First-principles data

HSE06 run on ScIn3GaN5 (R3m) finished: calculated electronic band gap = 1.43 eV